Calculations on the band of the C-C stretch of CH bonded to two C and Ru (the lower in wavenumber of 2 such; one mode per cell) at the reacting site before the step O-Ru(C5H5)* + H2O + H2O → O-Ru(OH)* + CpH + H2O (earlier: RuCp2 binds at O-H and loses Cp as CpH) on Q³ α-cristobalite SiO$_{2}$(101) surface (4.9 SiOH nm⁻²) (slab model with a cell area of 1.6 nm²) with r2SCAN+rVV10 yield a mean bond distance of the stretching bonds of 1.435 Å, a Cartesian force constant of the bonded pair projected onto the bond axis of 27.6 eV/Å² and a contribution of the assigned motion to the band of 77 %.